Calculated properties

Calculations on the reaction Si2H6* + Cl* → SiH3SiH2* + HCl* on Ni-terminated δ-Ni2Si(100) (axes b < a < c) precovered with 5.7 Cl per nm² (1.05 nm² surface supercell) with RPBE//rev-vdW-DF2 yield a transition-state energy relative to that on the clean surface, both referenced to the gas phase of 2.25 eV.
With RPBE//rev-vdW-DF2, we obtain for the surface reaction CH3CH2OH_ads → CH3CHOH_ads + H_ads on Mo(110) with 8.9 × 10¹⁴ cm⁻² of preadsorbed Cl (1.12 nm² surface supercell) (remark: the layer rearranges into a higher form than its reference, and a lower one may exist; only an estimate, as no saddle converged; it binds differently on the clean surface; the top lies below the separated reactants or products) a transition-state energy relative to that on the clean surface, both referenced to the gas phase of 1.60 eV.
With r2SCAN+rVV10//rev-vdW-DF2, we obtain for the elementary step Ni(CO)4* → Ni(CO)3* + CO* over the Al/Ni termination of NiAl(110) after deposition of 12.8 Al atoms per nm² (0.94 nm² surface supercell) (remark: the same calculation in rev-vdW-DF2 missed its lab check on clean surfaces' barriers; the saddle has no imaginary mode on a rigid slab; the surface itself rearranges; the clean surface was searched harder than the layer; the clean surface's value is doubtful) a transition-state energy relative to that on the clean surface, both referenced to the gas phase of 1.96 eV.
With r2SCAN+rVV10//rev-vdW-DF2, we obtain for the reaction RhF6* → RhF5* + F* on Si-terminated MnP-type RhSi(011) (axes b < a < c) precovered with 10.1 F per nm² (1.58 nm² surface supercell) (remark: the same calculation in rev-vdW-DF2 missed its lab check on clean surfaces' barriers; the layer has a lower arrangement that the search missed; the saddle has no imaginary mode on a rigid slab; a structure isn't fully relaxed; the surface itself rearranges; the layer rearranges into a higher form than its reference, and a lower one may exist; may include a further rebuilding of the surface) a transition-state energy relative to that on the clean surface, both referenced to the gas phase of 0.27 eV.
With rev-vdW-DF2, we obtain for the surface reaction Si2Cl6(ads) → SiCl2SiCl3(ads) + Cl(ads) on Co/Si-terminated CoSi(100) with 13.7 Si adatoms per nm² (1.17 nm² surface supercell) (remark: this method missed its lab check on clean surfaces' barriers; it binds differently on the clean surface) a transition-state energy relative to that on the clean surface, both referenced to the gas phase of 1.35 eV.
With RPBE//rev-vdW-DF2, we obtain for the reaction NH3* → NH2* + H* on Ir(211) precovered with 1.6 (MeCp) per nm² (1.82 nm² cell) (remark: the clean surface's cell may differ in width) a transition-state energy relative to that on the clean surface, both referenced to the gas phase of 0.29 eV.
Calculations on the reaction Rh(CH2CHCHCH2)(Cp)* + O* → Rh(CH2CHCHCH2)* + cyclo[CH(O)CHCHCHCH]* on Rh(211) precovered with 7.9 O per nm² (1.78 nm² surface supercell) with r2SCAN+rVV10//rev-vdW-DF2 (remark: the same calculation in rev-vdW-DF2 missed its lab check on clean surfaces' barriers; the surface itself rearranges; the layer rearranges into a higher form than its reference, and a lower one may exist; the clean surface's value is doubtful; only an estimate, as no saddle converged; the slab's lower magnetic state isn't used; the clean surface's cell may differ in width) yield a transition-state energy relative to that on the clean surface, both referenced to the gas phase of 4.15 eV.
With r2SCAN+rVV10//rev-vdW-DF2, we obtain for the reaction Cu(hfac)2* + H* → Cu(hfac)* + Hhfac* on Al-terminated θ-CuAl2(001) precovered with 10.9 H per nm² (1.83 nm² cell, Hhfac: hexafluoroacetylacetone (enol), hfac: hexafluoroacetylacetonate) (remark: the same calculation in rev-vdW-DF2 missed its lab check on clean surfaces' barriers; the surface itself rearranges; the layer rearranges into a higher form than its reference, and a lower one may exist; only an estimate, as no saddle converged; the clean surface's cell may differ in width; it binds differently on the clean surface) a transition-state energy relative to that on the clean surface, both referenced to the gas phase of 1.27 eV.
Calculations on the reaction Sc(acac)3* → Sc(CH3C(O)CHC(CH2)O)(acac)2* + H* on Al/Sc-terminated Al3Sc(111) precovered with 1.5 acac per nm² (2.03 nm² cell, acac: acetylacetonate) with rev-vdW-DF2 (remark: this method missed its lab check on clean surfaces' barriers; the barrier may be too high, as the path starts above the reactants' lowest state; the layer rearranges into a higher form than its reference, and a lower one may exist; it binds differently on the clean surface) yield a transition-state energy relative to that on the clean surface, both referenced to the gas phase of 0.85 eV.
With RPBE//rev-vdW-DF2, we obtain for the reaction H2* → 2 H* on Si-terminated IrSi(011) (axes b < a < c) precovered with 7.6 Si per nm² (1.57 nm² cell) (remark: the clean surface was searched harder than the layer; the clean surface's value is doubtful; it binds differently on the clean surface) a transition-state energy relative to that on the clean surface, both referenced to the gas phase of -0.06 eV.
Calculations on the surface reaction Si3H8(a) → SiH3SiH2(a) + SiH3(a) on Si-terminated Mo3Si(110) with F preadsorbed at 14.8 atoms nm⁻² (1.35 nm² surface supercell) with rev-vdW-DF2 (remark: this method missed its lab check on clean surfaces' barriers; the layer has a lower arrangement that the search missed; the surface itself rearranges; counts from the reactant's rearranged layer; the top may be too high, as its layer is in a higher form than the reactant's; may include a further rebuilding of the surface; the barrier may be too low, as DFT didn't follow the whole path; an earlier saddle may be higher; it binds differently on the clean surface) yield a transition-state energy relative to that on the clean surface, both referenced to the gas phase of 4.34 eV.
With RPBE//rev-vdW-DF2, we obtain for the reaction Ni(CH2CHCH2)(Cp)* → Ni(CH2CHCH)(Cp)* + H* on Si-terminated NiSi2(111) precovered with 2.6 N(CH3)2 per nm² (1.15 nm² surface supercell) (remark: it binds differently on the clean surface) a transition-state energy relative to that on the clean surface, both referenced to the gas phase of 1.23 eV.
Calculations on cleavage of NH2* into NH* and H* on CsCl-structured RuSi(110) with Ru/Si termination and 14.4 preadsorbed Si per nm² (0.97 nm² surface supercell) with r2SCAN+rVV10//rev-vdW-DF2 (remark: the same calculation in rev-vdW-DF2 missed its lab check on clean surfaces' barriers) yield a transition-state energy relative to that on the clean surface, both referenced to the gas phase of -0.76 eV.
With rev-vdW-DF2, we obtain for the surface reaction CO2(a) → CO(a) + O(a) on the Si termination of tetragonal MoSi2(112) in the presence of 7.3 preadsorbed O atoms per nm² (1.24 nm² surface supercell) (remark: this method missed its lab check on clean surfaces' barriers; the layer has a lower arrangement that the search missed; the surface itself rearranges; counts from the reactant's rearranged layer; the top may be too high, as its layer is in a higher form than the reactant's; may include a further rebuilding of the surface; only an estimate, as no saddle converged) a transition-state energy relative to that on the clean surface, both referenced to the gas phase of 0.32 eV.
With r2SCAN+rVV10//rev-vdW-DF2, we obtain for the reaction Ru(C6H6)(chd)* → Ru(cyclo[CH2CHCHCHCHCH])(C6H6)* + H* on Al-terminated RuAl(100) precovered with 1.9 CH3CH(CH2)CH3 per nm² (1.61 nm² cell, chd: 1,3-cyclohexadiene) (remark: the same calculation in rev-vdW-DF2 missed its lab check on clean surfaces' barriers; it binds differently on the clean surface) a transition-state energy relative to that on the clean surface, both referenced to the gas phase of -0.02 eV.
Calculations on Ru(CH2CHCHCH2)(CO)3(a) → Ru(CH2CHCHCH2)(CO)2(a) + CO(a) on Ru(0001) precovered with 7.5 × 10¹⁴ NH/cm² (1.59 nm² surface supercell) with r2SCAN+rVV10//rev-vdW-DF2 (remark: the same calculation in rev-vdW-DF2 missed its lab check on clean surfaces' barriers; the layer has a lower arrangement that the search missed; it binds differently on the clean surface) yield a transition-state energy relative to that on the clean surface, both referenced to the gas phase of 0.89 eV.
Calculations on the reaction Ni(acac)2* → Ni(CH3C(O)CHC(CH2)O)(acac)* + H* on Ni/Si-terminated NiSi(111) precovered with 2.6 N(CH3)2 per nm² (1.54 nm² cell, acac: acetylacetonate) with RPBE//rev-vdW-DF2 (remark: a lower path, on which other bonds change too, may exist; only an estimate, as no saddle converged; it binds differently on the clean surface) yield a transition-state energy relative to that on the clean surface, both referenced to the gas phase of 3.25 eV.
With rev-vdW-DF2, we obtain for the reaction Al(CH3)2Cl* → Al(CH3)2* + Cl* on Al-terminated γ-TiAl(110) precovered with 4.4 N(CH3)2 per nm² (1.37 nm² cell) (remark: this method missed its lab check on clean surfaces' barriers; the saddle has no imaginary mode on a rigid slab; the layer rearranges into a higher form than its reference, and a lower one may exist; it binds differently on the clean surface) a transition-state energy relative to that on the clean surface, both referenced to the gas phase of 1.46 eV.
Calculations on SiHCl3* → SiCl3* + H* on Br-precovered, Si-terminated NbSi2(10-12) (6.5 Br/nm²) (1.53 nm² surface supercell) with optB88-vdW//rev-vdW-DF2 (remark: the same calculation in rev-vdW-DF2 missed its lab check on clean surfaces' barriers; the barrier may be too high, as the path starts above the reactants' lowest state; the surface itself rearranges; the layer rearranges into a higher form than its reference, and a lower one may exist; the clean surface's value is doubtful) yield a transition-state energy relative to that on the clean surface, both referenced to the gas phase of 1.30 eV.
With rev-vdW-DF2, we obtain for F transfer to the surface (WO2F2* → WO2F* + F*) on the Si-terminated (112) slab of tetragonal WSi2 with a preadsorbed O layer of 4.8 atoms nm⁻² (1.24 nm² surface supercell) (remark: this method missed its lab check on clean surfaces' barriers; the barrier may be too high, as the path starts above the reactants' lowest state; the saddle has no imaginary mode on a rigid slab; the surface itself rearranges) a transition-state energy relative to that on the clean surface, both referenced to the gas phase of -0.23 eV.
With optB88-vdW//rev-vdW-DF2, we obtain for the surface reaction Co(CO)3(NO)(a) → Co(CO)2(NO)(a) + CO(a) on Si-terminated CoSi2(111) with Cl preadsorbed at 8.1 atoms nm⁻² (1.12 nm² surface supercell) (remark: the same calculation in rev-vdW-DF2 missed its lab check on clean surfaces' barriers; the surface itself rearranges; the clean surface's value is doubtful) a transition-state energy relative to that on the clean surface, both referenced to the gas phase of 0.98 eV.
With RPBE//rev-vdW-DF2, we obtain for HI* → H* + I*, RhAl(110), Al/Rh-terminated, 4.9 I·nm⁻² pre-adsorbed (1.01 nm² surface supercell) (remark: a lower path, on which other bonds change too, may exist; it binds differently on the clean surface; the clean surface's value is doubtful) a transition-state energy relative to that on the clean surface, both referenced to the gas phase of 0.90 eV.
Calculations on the reaction TiCpCl3* → TiCpCl2* + Cl* on Si-terminated C54-TiSi2(111) precovered with 3.3 (Cp) per nm² (1.82 nm² cell) with rev-vdW-DF2 (remark: this method missed its lab check on clean surfaces' barriers; only an estimate, as no saddle converged; the clean surface's cell may differ in width; it binds differently on the clean surface) yield a transition-state energy relative to that on the clean surface, both referenced to the gas phase of 0.73 eV.